crystal  space group  case  method  d(C–Ti) at the defect [angstrom]  total spin moment m$_{spin}$ [μB]
hafnium zirconate  Pc  nearest-neighbor Ti$_\text{Hf}$–C$_\text{O}$ pair, polar ortho. phase, Hf and Zr (001) planes stacked alternately, O site of coordination number 4, net charge -2, C1 defect symmetry  DFT (r2SCAN)  1.876  0